DFT results

r2SCAN + T-matrix and Boltzmann transport gives the P interstitial in 3C-silicon carbide (F-43m) (N_defect = 1e20 cm^-3, charge state +5, free-carrier scattering omitted) (remark: this method missed its lab check on dopants that give free carriers; the defect's scattering is probably a little low; may not be converged in the phonon mesh) a LTC at 300 K with the defect modelled as massless and altering only the interatomic force constants of 272 W/m-K.
HSE06 (partly with r2SCAN force constants) + T-matrix and Boltzmann transport gives Hf on Al's site in wurtzite AlN (P63mc) (charge +1, no free-carrier scattering, 1e20 defects/cm³, averaged over directions) (remark: the same calculation in r2SCAN missed its lab check on dopants that give free carriers; the defect's scattering is probably a little low) a 300 K lattice thermal conductivity with phonon MFPs boundary-limited to 20 nm of 28.8 W/m-K, a 300 K lattice thermal conductivity with phonon MFPs boundary-limited to 100 nm of 57.3 W/m-K and a 300 K lattice thermal conductivity with phonon MFPs boundary-limited to 1000 nm of 81.9 W/m-K.